HfTiZr2S6Se2 (Cm, no. 8) by DFT-LDA (remark: doubtful: it includes the strain energy of another functional's geometry) -> energy of mixing from HfZrS3Se and TiZrS3Se in the Pm structure 4.687 meV/atom